compound & case & theory & remark & result \\
\hline
amorphous SiO2 surface bearing 4.1 OH groups per nm² & reaction O-SiH(NMe2)2* → O-SiH2(NMe2)* + MeN=CH2 (β-hydride elimination; following O-H* + SiH(NMe2)3 → O-SiH(NMe2)2* + HNMe2; the grafted Si is bonded to one O of the surface), 1.45 nm² cell & transition-state theory on r²SCAN+rVV10 & not checked against measurements; one patch of a glass that a learned potential made & common logarithm of the reaction rate constant over the barrier (s⁻¹) at T = 100 °C -28.4; common logarithm of the reaction rate constant over the barrier (s⁻¹) at T = 200 °C -19.9; common logarithm of the reaction rate constant over the barrier (s⁻¹) at T = 300 °C -14.3; common logarithm of the reaction rate constant over the barrier (s⁻¹) at T = 400 °C -10.4 \\
α-phase Al2O3(0001) surface after hydroxylation, with an areal density of bridging OH of 15.3 nm⁻² & reaction O-H* + O-ZnEt* → (O)2Zn* + C2H6 (later ligand exchange; following O-H* + ZnEt2 → O-ZnEt* + C2H6; the grafted Zn is bonded to one O and two OH of the surface), 1.37 nm² cell & transition-state theory on r²SCAN+rVV10 & this method missed its lab check on barriers & common logarithm of the reaction rate constant over the barrier (s⁻¹) at T = 100 °C -4.0; common logarithm of the reaction rate constant over the barrier (s⁻¹) at T = 200 °C -0.5; common logarithm of the reaction rate constant over the barrier (s⁻¹) at T = 300 °C 1.8; common logarithm of the reaction rate constant over the barrier (s⁻¹) at T = 400 °C 3.5 \\
clean Si(001)-2×1, with one P atom just under the site & reaction GeH4(g) → GeH3* + H* (dissociative adsorption) at the two atoms of one dimer (bare Si and bare Si), 2.36 nm² cell & transition-state theory on HSE06-D3(BJ)//r²SCAN+rVV10 & r2SCAN+rVV10 missed its lab check on barriers; its electronic state is in doubt & log10(k/s⁻¹) from the adsorbed state at 800 °C 10.9; log10(k/s⁻¹) from the adsorbed state at 1000 °C 11.1 \\
otherwise H-covered Ge (001)-2×1 surface with −1.5% in-plane lattice strain & reaction Cl* + H* → HCl(g) (recombinative desorption) at the two atoms of one dimer (Ge-Cl and Ge-H), 2.48 nm² cell & transition-state theory on RPBE//r²SCAN+rVV10 & r2SCAN+rVV10 missed its lab check on barriers; the products lie above the transition state & common logarithm of the reaction rate constant over the barrier (s⁻¹) at T = 300 °C 0.3; common logarithm of the reaction rate constant over the barrier (s⁻¹) at T = 400 °C 2.2; common logarithm of the reaction rate constant over the barrier (s⁻¹) at T = 500 °C 3.7 \\
otherwise clean Si(001)-2×1, with its top layer of Ge & reaction GaCH3* → Ga* + CH3* (decomposition of an adsorbed fragment; the group's CH3 moves to a surface Ge atom that is two bonds from its site) bridging the two atoms of one dimer (Ge and Ge), 2.36 nm² cell & transition-state theory on HSE06-D3(BJ)//r²SCAN+rVV10 & r2SCAN+rVV10 missed its lab check on barriers; the surface rearranged as it relaxed & log10 of the rate constant in s⁻¹ from the start of the path at 400 °C 5.2; log10 of the rate constant in s⁻¹ from the start of the path at 600 °C 7.0; log10 of the rate constant in s⁻¹ from the start of the path at 800 °C 8.0; log10 of the rate constant in s⁻¹ from the start of the path at 1000 °C 8.8 \\
amorphous InGaZnO4 surface bearing 6.9 OH groups per nm² & reaction O-H* + O-Mg(C5H5)* → (O)2Mg* + CpH (later ligand exchange; following O-H* + MgCp2 → O-Mg(C5H5)* + CpH; the grafted Mg is bonded to one O and one OH of the surface), 1.16 nm² cell & transition-state theory on r²SCAN+rVV10 & this method missed its lab check on barriers; may be largely strain; one patch of a glass that a learned potential made; the products lie above the transition state & common logarithm of the reaction rate constant over the barrier (s⁻¹) at T = 100 °C 5.3; common logarithm of the reaction rate constant over the barrier (s⁻¹) at T = 200 °C 6.8; common logarithm of the reaction rate constant over the barrier (s⁻¹) at T = 300 °C 7.8; common logarithm of the reaction rate constant over the barrier (s⁻¹) at T = 400 °C 8.5 \\
otherwise uncovered silicon (001) surface with 2×1 periodicity & reaction H* + H* → H2(g) (recombinative desorption) at neighbouring atoms of two dimers in one row (Si-H and C-H), 2.36 nm² cell & transition-state theory on RPBE//r²SCAN+rVV10 & r2SCAN+rVV10 missed its lab check on barriers; a state with two lone dangling bonds may have a lower, spin-polarized form & common logarithm of the reaction rate constant over the barrier (s⁻¹) at T = 400 °C -4.2; common logarithm of the reaction rate constant over the barrier (s⁻¹) at T = 600 °C -0.1; common logarithm of the reaction rate constant over the barrier (s⁻¹) at T = 800 °C 2.5; common logarithm of the reaction rate constant over the barrier (s⁻¹) at T = 1000 °C 4.2 \\
clean Si(001)-2×1 & reaction GeH3CH3(g) → GeH2CH3* + H* (dissociative adsorption) at neighbouring atoms of two dimers in one row (bare Si and bare Si), 2.36 nm² cell & transition-state theory on rev-vdW-DF2//r²SCAN+rVV10 & r2SCAN+rVV10 missed its lab check on barriers & log10(k/s⁻¹) from the adsorbed state at 800 °C 10.9; log10(k/s⁻¹) from the adsorbed state at 1000 °C 11.2 \\
hydroxylated β-Ga2O3(010) with a terminal-OH coverage of 5.8 per nm² and a bridging-OH coverage of 5.8 per nm² & reaction O-H* + O-GaEt2* → (O)2GaEt* + C2H6 (later ligand exchange; following O-H* + GaEt3 → O-GaEt2* + C2H6; the grafted Ga is bonded to one O and one OH of the surface), 1.37 nm² cell & transition-state theory on r²SCAN+rVV10 & this method missed its lab check on barriers & common logarithm of the reaction rate constant over the barrier (s⁻¹) at T = 100 °C 5.7; common logarithm of the reaction rate constant over the barrier (s⁻¹) at T = 200 °C 7.3; common logarithm of the reaction rate constant over the barrier (s⁻¹) at T = 300 °C 8.3; common logarithm of the reaction rate constant over the barrier (s⁻¹) at T = 400 °C 9.1 \\
clean 2×1-reconstructed Si(001) surface with one As impurity just beneath the reaction site & reaction Si2H6(g) → Si2H5* + H* (dissociative adsorption) at the two atoms of one dimer (bare Si and bare Si), 2.36 nm² cell & transition-state theory on r²SCAN+rVV10 & this method missed its lab check on barriers; a lower path may exist & log10(k/s⁻¹) from the adsorbed state at 800 °C 10.3; log10(k/s⁻¹) from the adsorbed state at 1000 °C 10.7 \\
β-Si3N4(0001) surface with 6.0 NH2/nm² and 6.0 NH/nm² & reaction N-SiH2(NHtBu)* + NH3 → N-SiH2(NH2)* + tBuNH2 (co-reactant's ligand exchange; following N-H* + SiH2(NHtBu)2 → N-SiH2(NHtBu)* + tBuNH2; the grafted Si is bonded to one NH of the surface), 1.50 nm² cell & transition-state theory on ωB97M-V//r²SCAN+rVV10 with a CCSD(T) cluster correction & r2SCAN+rVV10 missed its lab check on barriers & log10(k/s⁻¹) from the adsorbed state at 300 °C -1.9; log10(k/s⁻¹) from the adsorbed state at 400 °C 0.1 \\
clean (111) surface of Pt & reaction RuO4 → RuO3* + O* (dissociative adsorption), 1.07 nm² cell & transition-state theory on rev-vdW-DF2//r²SCAN+rVV10 & r2SCAN+rVV10 missed its lab check on barriers; a structure isn't fully relaxed; its electronic state is in doubt & log10(k/s⁻¹) from the adsorbed state at 100 °C 3.8; log10(k/s⁻¹) from the adsorbed state at 200 °C 5.6; log10(k/s⁻¹) from the adsorbed state at 300 °C 6.8; log10(k/s⁻¹) from the adsorbed state at 400 °C 7.6 \\
bare Cu(111) & reaction Cl* + SiMe3* → SiMe3Cl (ligand's removal by a reducing agent's fragment; following SiMe3Cl → SiMe3* + Cl*; the grafted Si is bonded to three Cu of the surface), 0.88 nm² cell & transition-state theory on rev-vdW-DF2//r²SCAN+rVV10 & not checked against measurements & common logarithm of the reaction rate constant over the barrier (s⁻¹) at T = 100 °C -3.1; common logarithm of the reaction rate constant over the barrier (s⁻¹) at T = 200 °C 0.3; common logarithm of the reaction rate constant over the barrier (s⁻¹) at T = 300 °C 2.5; common logarithm of the reaction rate constant over the barrier (s⁻¹) at T = 400 °C 4.1 \\
Nb(110) with 3.3 Cl per nm² on its terrace & etch step *NbOCl2 + *Cl → NbOCl3(g) (the Nb is an adatom, and takes Cl from the terrace), 1.23 nm² cell & transition-state theory on r²SCAN+rVV10 & not checked against measurements; the products lie above the transition state; the saddle may be that of another motion & log10 of the rate constant of crossing the barrier in s⁻¹ from the start of the path, 25 °C 1.2; log10 of the rate constant of crossing the barrier in s⁻¹ from the start of the path, 250 °C 6.2; log10 of the rate constant of crossing the barrier in s⁻¹ from the start of the path, 600 °C 8.8 \\
bare AlN(10-10) & reaction Hf(NMe2)4 → Hf(NMe2)3* + NMe2* (dissociative adsorption), 0.93 nm² cell & transition-state theory on HSE06-D3(BJ)//r²SCAN+rVV10 & r2SCAN+rVV10 missed its lab check on barriers; a barrierless path may exist; a higher saddle may lie on the way; a lower path may exist; crowded by its periodic images; the saddle covers only a later part of the step & log10 of the rate constant in s⁻¹ from the start of the path at 100 °C 9.2; log10 of the rate constant in s⁻¹ from the start of the path at 200 °C 10.0; log10 of the rate constant in s⁻¹ from the start of the path at 300 °C 10.5; log10 of the rate constant in s⁻¹ from the start of the path at 400 °C 10.9 \\
a-HfO2 with an areal fluorine density of 6.7×10¹⁴ cm⁻² & ligand transfer F* + AlCl(CH3)2 → Cl* + AlF(CH3)2, which hands Cl to a top Hf atom (originally bonded to 5 F and 1 O), 1.19 nm² cell & transition-state theory on RPBE//r²SCAN+rVV10 & r2SCAN+rVV10 missed its lab check on barriers; a higher saddle may lie on the way; a lower path may exist; one patch of a glass that a learned potential made; the barrier may be largely the molecule's release from another site; the products lie above the transition state; the surface is metastable, as it has a lower form & log10(k/s⁻¹) from the adsorbed state at 150 °C 1.5; log10(k/s⁻¹) from the adsorbed state at 250 °C 3.6; log10(k/s⁻¹) from the adsorbed state at 350 °C 5.0 \\
clean (111) surface of Ir & reaction Cl* + H* → HCl (ligand's removal by adsorbed hydrogen; following HCl → Cl* + H*), 1.02 nm² cell & transition-state theory on r²SCAN+rVV10 & not checked against measurements; the products lie above the transition state & common logarithm of the reaction rate constant over the barrier (s⁻¹) at T = 100 °C -2.9; common logarithm of the reaction rate constant over the barrier (s⁻¹) at T = 200 °C 0.6; common logarithm of the reaction rate constant over the barrier (s⁻¹) at T = 300 °C 2.9; common logarithm of the reaction rate constant over the barrier (s⁻¹) at T = 400 °C 4.4 \\
GaN(10-10), with one OH on each top Ga and one H on each top N & etch step *Ga + *OH + HCl(g) + H2O(g) → *Ga-Cl + H2O(g) + H2O(g) (HCl turning OH into H2O, with H2O as the proton's relay), 0.99 nm² cell & transition-state theory on RPBE//r²SCAN+rVV10 & not checked against measurements; the products lie above the transition state & log10 of the rate constant of crossing the barrier in s⁻¹ (from an intermediate, 25 °C) 7.4 \\